Calculated properties

[rev-vdW-DF2 on r2SCAN+rVV10 geometries] single C atom interacting with a perfect free-standing monolayer of 1H-WS₂, position: landing site: magnetic moment from the integrated net spin density = 2 μB
[HSE] missing O atom with H added, near the boundary of amorphous Al₂O₃ on amorphous SiO₂, d_int = 1.2 Å (in a-Al₂O₃, from interface #2) (remark: one site in one model): net magnetic moment (spin only) in charge state 0 = 1 μB, H–Si bond length, the shortest bond of the H atom, in charge state 0 = 1.474 Å, IAO charge on the hydrogen atom (q = 0) = -0.16 e, largest local magnetic moment by Hirshfeld analysis, on Al, charge state 0 = 0.43 μB
[HSE] an O vacancy with added F near the interface of Si4O5N2 on Si(001), 4.7 Å into the amorphous Si4O5N2 from interface 1 (remark: one site in one model; its depth differs with its charge): net magnetic moment (spin only) in charge state 0 = 1 μB, F–Si bond length, the shortest bond of the F atom, in charge state 0 = 1.581 Å, IAO charge on the fluorine atom (q = 0) = -0.54 e, largest local magnetic moment by Hirshfeld analysis, on Si, charge state 0 = 0.67 μB
[HSE] a Si vacancy near the interface of SiO2 on 4H-SiC(1-100), 5.6 Å into the 4H-SiC from interface 2, at a site bonded to 4 C (remark: one site in one model; the defect moves or rebonds away from this site): net magnetic moment (spin only) in charge state +2 = 0.00 μB, R_min(C-C) across the vacancy (charge +2) = 1.50 Å